DFT results

HSE06 predicts that SnBi<sub>4</sub>S<sub>7</sub> (Cm) (uniaxial strain ∥ [100]: -4.5%) has a lattice constant a of 13.20 Å, a lattice constant b of 4.034 Å, a lattice constant c of 12.06 Å, a density of 6.265 g/cm³, a mean distance to the nearest neighbour of 2.719 Å and a shortest distance from S to its first shell of neighbours of 2.607 Å.
HSE06 predicts that Hf<sub>3</sub>Cr<sub>2</sub>C<sub>2</sub>N<sub>3</sub> (I4mm) has a largest spin moment on one atom of 3.026 μB.
WC predicts that HfW<sub>2</sub>TaC<sub>4</sub> (C2/m) (remark: doubtful: it includes the strain energy of another functional's geometry) has an energy of formation of -0.43 eV per atom.
TASK gives magnesium wolframate (I4<sub>1</sub>/a) (remark: doubtful) a hole mass (harmonic mean over directions) of 1.809 m_e.